Within r²SCAN+rVV10, Bi₃Sr₅Ba₂P₂ [I4/mmm] is found to have a ρλ product along the least favorable axis of 173 ×10⁻¹⁶ Ω m². Within DFT-r2SCAN, CoMoTa₂ [P4/mmm] is found to have a ρλ product along the least favorable axis of 13.2 ×10⁻¹⁶ Ω m² and a transport spin polarization P_t of 31 %.